First-principles data

Compound  Space group  Case  Functional  Ionization energy [eV]
Be2 Mg1 O3  Cmc2$_1$  (010) facet  DFT-r2SCAN  6.56
chalcopyrite silver aluminum telluride  -  (110) facet  r²SCAN+rVV10  5.63
Ca6 F1 N1 Sn2  Fm$\bar{3}$m  (111) facet  DFT-r2SCAN  3.38
HfTiO4  P21/c  (11-1) surface  DFT-r2SCAN  7.47